amorphous InGaZnO_x (In/Ga/Zn molar ratio 1/3/2), Zn atom (bonded to 4 O; 3.99 Å from the defect) at interstitial H (charge -1; as a hydroxyl; nearest metals Ga at 2.4 Å, Ga at 2.5 Å, Zn at 2.6 Å, Zn at 2.7 Å and In at 2.8 Å) by LAK on r²SCAN geometries (remark: such values missed their lab check; a learned potential made the glass; metals trap two of the electrons, and in HSE06 such forms are almost never as stable as charge +1) -> QCC C_Q for Zn-67 24.1 MHz
gaseous TeO2Cl, name: chlorodioxotellurium by ωB97M-V//ωB97X-D3(BJ) (remark: not checked against measurements) -> vertical ionisation energy (VIE) 10.69 eV, adiabatic ionisation energy to the rearranged cation 9.42 eV, EA (vertical) 4.09 eV, VDE (anion) 4.66 eV
HfSiO4 (I41/amd), vacancy of Hf, net spin 1 μB at charge -1 and 0 μB at charge -2 by HSE06 hybrid DFT (remark: one charge is never the lowest (negative U); the carrier changes its orbital on the way; from an extrapolated curve; such barriers missed their lab check, and real ones can be far lower) -> hole capture barrier E_b (classical, CCD, initial charge state q = -2) 0.04 eV
B20 ruthenium monosilicide, Tiᵢ, chemical potentials referenced to the elemental phases by rev-vdW-DF2 with HSE06 band edges (remark: an unsure finite-size correction; a lower state may be missing; the guest may have taken a host atom's site; not checked against measurements) -> formation energy with the Fermi level at midgap 4.43 eV, favoured charge state with the Fermi energy at the middle of the band gap 2 e
amorphous In-Zn oxide (In:Zn = 1:1), Zn atom (bonded to 4 O; 2.67 Å from the defect) at interstitial H (charge -1; as a hydroxyl; nearest metals In at 2.6 Å, In at 2.6 Å, Zn at 2.7 Å, In at 2.7 Å and In at 2.9 Å) by HSE06 on r²SCAN geometries (remark: such values missed their lab check; a learned potential made the glass; it may ionize in a larger cell; metals trap two of the electrons, and in HSE06 such forms are almost never as stable as charge +1) -> QCC C_Q for Zn-67 23.9 MHz
gallium(III) nitride (P6₃mc, hexagonal), Ga-site Al at a full basal ⟨a⟩ screw dislocation, Burgers vector 1/3⟨11-20⟩, line along ⟨11-20⟩, core structure: shuffle set, in the middle of a six-membered ring, one defect per 12.7 Å of line by HSE06 on r²SCAN geometries (remark: not checked against measurements) -> stable q (core site, E_F − E_V = E_g/2) 0.00 e, equilibrium charge state q in the bulk for E_F = E_VBM + E_g/2 0.00 e
reaction H2* → 2 H* on Ru(0001) precovered with 1.3 PhEt per nm², 1.59 nm² cell, PhEt: ethylbenzene by rev-vdW-DF2 (remark: not checked against measurements) -> ΔE of reaction with adsorbates at infinite separation -0.69 eV
reactant complex of the gas-phase protolysis Ir(MeCp)(chd) + HCOOH → Ir(HCOO)(chd) + MeCpH, singlet; MeCpH: 1-methylcyclopentadiene, chd: 1,3-cyclohexadiene by r²SCAN-D4//ωB97X-D3(BJ) (remark: not checked against measurements) -> H_rel (298 K, separated reactants as zero) -31.9 kJ mol⁻¹
α-quartz SiO2 (P3221), N on O's site next to interstitial F, charge +1, spin 1/2, about C1 symmetry, nucleus: O with 2 Si at 1.59 to 1.63 Å, 2.64 Å from the atom with the most spin by PBEsol on HSE06 geometries -> isotropic hyperfine parameter a for ¹⁷O -3.55 MHz, oxygen-17 anisotropic hyperfine constant b, defined by A∥ = a + 2b -3.50 MHz, C_Q(¹⁷O) -4.91 MHz, N↑ − N↓ in the atom's Voronoi cell 0.020 electrons
hydroxylated (-111) surface of monoclinic HfO₂ with 2.3 terminal OH/nm² and 2.3 bridging OH/nm², band of the bend of OH bonded to two Hf (one mode per cell) at the reacting site after the step OH* + CF3COOH → O2CCF3* + H2O, cell area 1.3 nm² by r²SCAN+rVV10 (remark: such values missed their lab check in r2SCAN+rVV10; the product may have lower forms) -> harmonic frequency 769 cm⁻¹, harmonic frequency with H replaced by D 575 cm⁻¹
amorphous In-Ga-Zn oxide (In:Ga:Zn = 5:1:6), In atom (neighbours O at 2.11, 2.12, 2.13, 2.15 and 2.25 Å; nearest metal Zn at 2.99 Å; 2.02 Å from the defect) at an O vacancy holding one H (charge 0; as H on metal; the missing O was bonded to 2 In and 2 Zn; nearest metals In at 1.8 Å, In at 2.0 Å, In at 2.5 Å, Zn at 2.5 Å and Zn at 2.8 Å) by r2SCAN meta-GGA (remark: a learned potential made the glass; it may ionize in a larger cell; this form is never the stable one in HSE06) -> s-like net spin within the atom's PAW radius 0.027 electrons, p-orbital spin population in the atom's PAW sphere 0.030 electrons, spin-up minus spin-down d occupation in the atom's PAW sphere 0.012 electrons
magnesium- and oxygen-doped cubic rocksalt AlN (4.17% of cation sites and 4.17% of anion sites, respectively), σ = 0, single SQS configuration, Al₄₆Mg₂N₄₆O₂ by r²SCAN+rVV10 -> ECN(Al) 6.0, d_mean(Al), bond length 2.017 Å, ECN(Mg) 6.0, d_mean(Mg), bond length 2.090 Å, ECN(O) 5.9, d_mean(O), bond length 2.072 Å
a-InGaZnO₄ functionalized with OH at 6.9 groups/nm², Cl atom (bonded to Si) of intact adsorbed SiH2Cl2, at a coverage of 0.86/nm² by PBEsol ΔSCF on r²SCAN+rVV10 geometries (remark: its lab check passed, but had no case like this; one small patch, and a learned potential made the glass; the surface is metastable, as it has a lower form; at best metastable, as a reacted form is lower) -> Cl 2p3/2 core ionization energy (relative to the vacuum level of the surface with no adsorbate, calibrated using one experimental peak) 204.37 eV
non-crystalline Ga-Zn oxide of metal composition Ga:Zn = 1:5, O atom (bonded to 1 Ga and 2 Zn at 1.79 to 1.91 Å), defect-free quenched configuration #1 by r2SCAN meta-GGA (remark: such values missed their lab check; a learned potential made the glass) -> ¹⁷O QCC (C_Q) 3.55 MHz, quadrupolar asymmetry 0.65
Si(100)-(2×1):Cl with Cl–Si–Si–Cl dimers, surface Cl atom (bonded to Sn of the adsorbate; 0.3 Å below the adsorbate-free surface's top heavy atom) beside reacted Sn(NMe2)4 (split into C4H12Cl2N2Sn (with Cl2 from the slab, with no bond to the surface) and 2 × C2H6N (on Si)), at a coverage of 0.85/nm² by r²SCAN+rVV10 (remark: other products may be lower) -> distance from surface Cl to the bonded Sn atom of the adsorbate 2.38 Å
gaseous RhO3⁺, triplet, cation of: rhodium trioxide by ωB97X-D3(BJ) (remark: a ground state's spin is unsure) -> shortest distance from the central rhodium atom to a ligand oxygen atom 1.701 Å, longest center-to-ligand Rh–O distance 1.715 Å, smallest oxygen–rhodium–oxygen angle 113 deg, widest angle at rhodium between two Rh–O bonds 123 deg